Calculated properties

* α-aluminum(III) oxide, Zr at the Al position, ground-state structure at each charge state q: HSE06 (remark: not checked against measurements) relaxation volume in charge state +1 with the Fermi level at the valence band maximum 10.4 Å3, relaxation volume (charge state +1, electron reservoir at the CBM) 18.6 Å3, linear strain dependence of the formation energy under in-plane biaxial tension on (001), defect charge +1, Fermi level pinned at the valence band edge -220 meV/%, strain derivative of the defect formation energy under uniaxial tension along [100], charge state +1, Fermi level at the VBM -77 meV/%
* gas-phase reaction GeCl3(OMe) → GeHCl3 + HCHO: transition-state theory on PBE0-D3(BJ) (remark: not checked against measurements) log10 of the high-pressure-limit rate constant in s⁻¹ at 200 °C -18.7, log10 of the high-pressure-limit rate constant in s⁻¹ at 300 °C -13.2, log10 of the high-pressure-limit rate constant in s⁻¹ at 400 °C -9.3
* rock-salt ScSe (Fm-3m), r2SCAN structure: r2SCAN + spin-orbit coupling (remark: the lattice has imaginary phonons at 295 K in one or more functionals) ballistic-limit conductance per cross-sectional area, current crossing the (001) plane 0.709 ×10¹⁵ S/m², ballistic-limit conductance per cross-sectional area, current crossing the (110) plane 0.791 ×10¹⁵ S/m², ballistic-limit conductance per cross-sectional area, current crossing the (111) plane 0.830 ×10¹⁵ S/m²
* Ge-substituted Hf₀.₅Zr₀.₅O₂ (monoclinic, P21/c) with a Ge cation fraction of 6.25%, -1% biaxial strain relative to the polar phase's (001) plane, lowest-energy orientation for this phase, one Hf₁₅Zr₁₅Ge₂O₆₄ SQS cell: PBEsol (remark: not checked against measurements) pseudocubic short-axis length 4.964 Å, intermediate pseudocubic lattice constant 5.214 Å, longest pseudocubic axis 5.302 Å
* Be₂Ta₃ (P4/mbm, #127), (100) surface orientation, in-plane transport direction orthogonal to [001], no grain boundaries, purely diffuse surface scattering: r2SCAN + a Boltzmann size-effect model (remark: not checked against measurements; its bulk resistivity comes from a calculation that missed its lab check; the phonons aren't converged) ρ(295 K) of a square wire, w = h = 5 nm 65.0 uOhm cm, ρ(295 K) of a square wire, w = h = 10 nm 51.0 uOhm cm, ρ(295 K) of a square wire, w = h = 20 nm 44.3 uOhm cm
* cyclo[CCHCHCHCH]/Al₃Ta(110) adsorption system (Al-terminated surface): optB88-vdW//rev-vdW-DF2 (remark: the same calculation in rev-vdW-DF2 missed its lab check) formation energy referenced to gas-phase CH₄ and H₂ 5.65 eV
* Gd-doped tetragonal (P42/nmc) Hf₀.₅Zr₀.₅O₂ with Gd on 6.25% of cation sites and compensating vacancies on 1.56% of O sites, +1% biaxial strain relative to the polar phase's (001) plane, lowest-energy orientation for this phase, one Hf₁₅Zr₁₅Gd₂O₆₃ SQS cell: LDA (remark: the same calculation in r2SCAN+rVV10 missed its lab check; the tetragonal cell is distorted, and is tetragonal only on average) mean strain-clamped static permittivity, electronic plus ionic 31.6, out-of-plane static permittivity at fixed strain, fourfold axis in plane 36.4, smallest principal component of the clamped static dielectric tensor 21.8, intermediate principal low-frequency dielectric constant at constant strain, ionic plus electronic 36.0, greatest principal value of the static relative permittivity tensor at zero strain change 37.0
* isolated neutral Pd–Sb diatomic system, energy: CM frame, scattering: classical, potential: repulsive part, state: lowest found: scalar-relativistic Hartree-Fock (remark: not checked against measurements) transport cross section at 100 eV 5.39 Å², transport cross section at 300 eV 3.53 Å², transport cross section at 1000 eV 1.97 Å², transport cross section at 3000 eV 1.08 Å²
* gas-phase dissociative electron attachment e⁻ + isoprene → CH3CCH2⁻ + C2H3, parent molecule: 2-methyl-1,3-butadiene: ωB97M-V//ωB97X-D3(BJ) (remark: not checked against measurements) thermochemical threshold at 0 K 4.13 eV
* the gas-phase silylation Sn(CH3)4 + SiH4 → Sn(SiH3)(CH3)3 + CH4: ωB97M-V//ωB97X-D3(BJ) (remark: not checked against measurements) activation enthalpy at 298 K relative to the separated reactants on the singlet surface 274.8 kJ mol⁻¹
* clean (0001) facet of Ru, MoO2Cl2 adsorbed on a full inhibitor layer of acetylacetone (enol) (bound by Hacac → C5H7O2* + ½ H2; 2.5 per nm²), less one molecule per cell,, 10 Pa gas pressure, 1.57 nm² cell: transition-state theory on r2SCAN+rVV10 (remark: not checked against measurements; with estimated vibrations) log₁₀ of the equilibrium fractional surface coverage of the undissociated molecule at 400 °C, reactions excluded 0.0
* monoclinic HfO2(010) between TiN(001) electrodes, O atom (bonded to 3 Hf at 2.01 to 2.25 Å; 2.8 Å from the defect's centre; 3.0 Å into the monoclinic HfO2(010) from the electrode's outer plane) at a Ti vacancy (in the electrode's outer plane) in a stack: r2SCAN ΔSCF (remark: atoms' shifts narrowly missed their lab check; one small model of the interface; the stack has a lower, rebuilt form; the oxide's binding energies are probably too high) O 1s BE (vs. EF, calibrated to one measured line) 530.25 eV
* Au_3/Gr, no reaction with the surface: r2SCAN+rVV10 (remark: this method missed its lab check) energy of the heaped or upright form less the flat-lying form -0.40 eV
* fcc Rh Σ9 (221)[1-10] symmetrical tilt grain boundary containing N, interstitial solute, 2.31×10¹⁴ atoms/cm²: r2SCAN minimum N-Rh distance 1.99 Å, net Bader charge of the N solute atom -0.83 e, normal expansion relative to the clean grain boundary 0.10 Å
* the gas-phase dissociative ionization e⁻ + S2F2 → SF⁺ + SF + 2 e⁻, parent molecule: disulfur difluoride: r2SCAN-D4//ωB97X-D3(BJ) (remark: not checked against measurements) thermochemical threshold at 0 K 13.56 eV
* zinc-blende GaP (F-43m), Tc on Ga's site, net spin 0 μB at charge 0 and 1 μB at charge -1: HISS + one-dimensional multiphonon theory with HSE06 coupling (remark: from an extrapolated curve; other routes probably dominate; such values missed their lab check badly, and real capture can be far faster) σn (direct multiphonon, 300 K, q = 0) 5.2e-18 cm²
* otherwise H-terminated Si(001)-(2×1), reaction Br* + H* → HBr(g) (recombinative desorption) at neighbouring atoms of two dimers in one row (Si-Br and Si-H), surface cell area 2.36 nm²: transition-state theory on HSE06-D3(BJ)//r2SCAN+rVV10 (remark: r2SCAN+rVV10 missed its lab check on barriers; the products lie above the transition state) common logarithm of the reaction rate constant over the barrier (s⁻¹) at T = 400 °C -8.0, common logarithm of the reaction rate constant over the barrier (s⁻¹) at T = 600 °C -2.9, common logarithm of the reaction rate constant over the barrier (s⁻¹) at T = 800 °C 0.2, common logarithm of the reaction rate constant over the barrier (s⁻¹) at T = 1000 °C 2.4
* Co(CO)₂(NO)* → Co(CO)₂* + NO* on Co/Si-terminated CoSi(100): rev-vdW-DF2 (remark: this method missed its lab check; no saddle was found on the path) barrier along the proposed path, relative to the adsorbed reactant 0.24 eV
* amorphous In-Zn oxide (In:Zn = 1:1), Zn atom (bonded to 4 O; 3.73 Å from the defect) at an O vacancy holding two H (charge +2; as one H on metal and a hydroxyl; the missing O was bonded to 3 In and 1 Zn; nearest metals Zn at 1.9 Å, In at 2.2 Å, In at 2.2 Å, In at 2.7 Å and Zn at 3.3 Å): HSE06 on r2SCAN geometries (remark: such values missed their lab check; a learned potential made the glass; the structure isn't a minimum in HSE06) ⁶⁷Zn quadrupolar coupling constant C_Q 21.2 MHz
* gas-phase reaction Al(iPr-amd)(CH3)2 → Al(CH3CH(CH3)NC(CH2)NCH(CH3)CH3)(CH3) + CH4, iPr-amd: N,N'-diisopropylacetamidinate: transition-state theory on ωB97M(2)//PBE0-D3(BJ) with Lindemann falloff (remark: the same calculation in ωB97M-V missed its lab check on main-group rates) log10 of the rate constant in s⁻¹ at 300 °C in 100 Pa of N₂ -12.2
* vacuum-separated ZrO₂ (001) slab containing 6 cation layers and constructed from the monoclinic structure (space group P21/c), adsorbate density 2 HF/27 Å² on each face: one-shot HSE06 on r2SCAN+rVV10 orbitals and geometries (remark: not checked against measurements; sensitive to the arrangement of H; the k-mesh can miss a band edge) E_vac − E_CBM(bulk) averaged over both faces 2.76 eV
* Al(N(CH₃)₃) adsorbate on IrAl(110) with mixed Al/Ir termination: r2SCAN+rVV10//rev-vdW-DF2 (remark: the same calculation in rev-vdW-DF2 missed its lab check) formation energy ΔEf with respect to solid aluminum and gaseous CH₄, NH₃ and H₂ 0.16 eV
* Al(CH₃)₂Br(ads) → Al(CH₃)₂(ads) + Br(ads) on Al-terminated Al₃Ti(110): optB88-vdW//rev-vdW-DF2 (remark: the same calculation in rev-vdW-DF2 missed its lab check; only an estimate, as no saddle converged; the top lies below the separated reactants or products) apparent activation barrier, referenced to the gas-phase reactant -1.21 eV
* SiCl₃CH₂CHCH₂* → CH₂CHCH₂* + SiCl₃* reaction on silicon-terminated PtSi(011) (axes b < a < c): r2SCAN+rVV10//rev-vdW-DF2 (remark: not checked against measurements) ΔE_rxn (species adsorbed separately) -0.55 eV